Computed values

At the PBEsol on HSE06 geometries level, a vacancy of Al next to interstitial H in alpha-Al2O3 (space group R-3c) (charge 0, spin 1, about C1 symmetry, nucleus: Al with 6 O at 1.83 to 1.96 Å, 1.87 Å from the atom with the most spin) (remark: the ground state is unsure; the isotropic part lacks core polarization) shows a ²⁷Al isotropic hyperfine coupling constant of -9.96 MHz and a ²⁷Al anisotropic hyperfine constant b (A∥ = a + 2b) of 0.45 MHz.
At the PBEsol on HSE06 geometries level, a vacancy of Al next to interstitial H in wurtzite AlN (space group P63mc) (charge 0, spin 1, about Cs symmetry, nucleus: Al with 4 N at 1.87 to 1.89 Å, 1.87 Å from the atom with the most spin, mean of 2 alike, the lower in isotropic coupling's size of 2 such) (remark: the isotropic part lacks core polarization) shows a ²⁷Al isotropic hyperfine coupling constant of -10.7 MHz and a ²⁷Al anisotropic hyperfine constant b (A∥ = a + 2b) of 0.33 MHz.